{"formula": "amorphous InGaZnO4", "case": "Ga atom (neighbours O at 1.81, 1.84, 1.85 and 1.90 Å; nearest metal Zn at 3.05 Å; 3.14 Å from the defect) at interstitial H (charge 0; as H on metal; nearest metals Zn at 1.7 Å, In at 2.2 Å, Ga at 2.7 Å, Ga at 3.1 Å and Ga at 3.2 Å)", "xc": "LAK on r2SCAN geometries", "remark": "a learned potential made the glass; the structure isn't a minimum in HSE06; this form is never the stable one in HSE06", "l = 0 component of the spin population in the atom's PAW augmentation sphere [electrons]": -0.002, "np↑ − np↓ within the atomic PAW sphere [electrons]": -0.003, "local d spin magnetization in the PAW sphere [electrons]": 0.002}